First-principles data

compound & case & theory & remark & result \\
\hline
clean Mo(110) & tricarbonyl(cycloheptatriene)molybdenum adsorbed on a full inhibitor layer of bis(dimethylamino)dimethylsilane (bound by SiMe2(NMe2)2 → SiC6H17N2* + ½ H2; 2.0 per nm²), 1.54 nm² periodic slab model & rev-vdW-DF2//r2SCAN+rVV10 & not checked against measurements; it binds more strongly between the inhibitors & ΔE$_{ads}$ for the molecularly adsorbed state (negative = stable) -0.59 eV \\
4H-SiC & substitutional N on the C site adjacent to the H interstitial (N$_{C}$–H$_{i}$), 4H polytype, charge +1, spin 1/2, on the quasi-cubic site of C, about Cs symmetry, nucleus: C with 4 Si at 1.89 to 1.90 Å and 1 H at 2.06 Å, 2.06 Å from the atom with the most spin, mean of 2 alike & r2SCAN on HSE06 geometries & this charge is never the stable one; in a test radical the isotropic part was over 25% off the all-electron value & A$_{iso}$(¹³C) 29.7 MHz; dipolar part of the ¹³C hyperfine interaction, (A∥ − A$_{iso}$)/2 6.51 MHz \\